Task: estimate the HSE06 result for monoclinic Ge2Si3(110) surface (space group C2/c) (9.4 Å film, hydrogen-capped).
Answer: electron affinity 3.15 eV

Q: What does HSE06 give for hexagonal Hf2Si (space group P-62m)?
A: The formation energy is -0.73 eV per atom.
In experiments on Hf2Si (I4/mcm), the formation enthalpy is -190 kJ/mol (298 K).